First-principles data

At the r2SCAN level, an O atom (bonded to 1 In, 1 Ga and 1 Zn; 3.86 Å from the defect) at interstitial H (charge +1; as a hydroxyl; nearest metals Ga at 2.5 Å, Ga at 2.6 Å, Zn at 2.6 Å, In at 2.7 Å and Ga at 2.9 Å) in amorphous InGaZnO4 of low density (5.24 g/cm³) (remark: such values missed their lab check; a learned potential made the glass) shows a ¹⁷O QCC (C_Q) of 3.96 MHz and an EFG asymmetry parameter η of 0.77.